PBEsol+D3 predicts that a neutral In antisite on the As site (site 2 of 4) in trigonal InGa3As4 [No. 156] (32-site supercell, all Δμ = 0 relative to the elemental phases) (remark: doubtful: it includes the strain energy of another functional's geometry) has an E_form of 1.58 eV.

DFT-r2SCAN predicts that BiSbAsP [P1] has a mixing energy relative to BiSbAs2 and BiSbP2 in the Pm structure of 3.732 meV per atom.

BLYP+D3 predicts that neutral Cu in an interstitial position in monoclinic Lu2GeSiO7 [No. 8] (simulation box of 33 atoms) has a total spin moment per cell of 0.995 μ_B and a largest on-site spin moment of 0.393 μ_B.

PBEsol+D3(BJ) gives a Pb dopant on an Ag site (site 1 of 5) in tetragonal Au3Ag12Cu [No. 123] (1 of 24 replaced) a mean density of states in a window of roughly ±0.4 eV centred on EF of 0.308 states/eV per atom.